First-principles data

We ran DFT (r2SCAN) on MgRh2PdB [P4/mmm] and found that its site-resolved magnetic moment (Rh) is 0.25 Bohr magnetons and its site-resolved magnetic moment (Pd) is 0.14 Bohr magnetons.
When RbScVBr6 [P-31c] is calculated with r²SCAN+U+rVV10, the site-resolved magnetic moment (V) is 2.58 Bohr magnetons.
When Co5Fe3 [Im-3m, #229] is calculated with DFT (r2SCAN), the site-resolved magnetic moment (Fe) is 3.05 Bohr magnetons.
When Ag3Sr2Ba3 [Cmcm, #63] is calculated with DFT (r2SCAN), the site-resolved magnetic moment (Sr) is 0.04 Bohr magnetons.
We ran r²SCAN+rVV10 on NbTaTe4 [P-6m2, #187] and found that its site-resolved magnetic moment (Ta) is 0.45 Bohr magnetons and its site-resolved magnetic moment (Nb) is 0.62 Bohr magnetons.
When MnLaSe3 [Pnma, #62] is calculated with DFT (r2SCAN), the site-resolved magnetic moment (La) is 0.03 Bohr magnetons and the site-resolved magnetic moment (Mn) is 3.98 Bohr magnetons.
We ran DFT (r2SCAN) on CoFeSb4 [P2/m, #10] and found that its site-resolved magnetic moment (Fe) is 1.23 Bohr magnetons and its site-resolved magnetic moment (Co) is -0.93 Bohr magnetons.
When AuPtMn2Sb2 [R3m, #160] is calculated with DFT (r2SCAN), the site-resolved magnetic moment (Pt) is 0.16 Bohr magnetons and the site-resolved magnetic moment (Au) is 0.09 Bohr magnetons.
When NpEuBa2O6 [P2_1/c, #14] is calculated with DFT (r2SCAN), the site-resolved magnetic moment (Eu) is 6.28 Bohr magnetons and the site-resolved magnetic moment (Np) is 1.50 Bohr magnetons.
When C15H14Cl2CuN6O2 [P-1, #2] is calculated with r²SCAN+rVV10, the site-resolved magnetic moment (Cu) is 0.60 Bohr magnetons.
We ran DFT (r2SCAN) on Na3GdC3O9 [Ama2, #40] and found that its site-resolved magnetic moment (Gd) is 6.90 Bohr magnetons.
When Ag3CeBr8 [R-3m, #166] is calculated with r²SCAN+rVV10, the site-resolved magnetic moment (Ag) is 0.12 Bohr magnetons.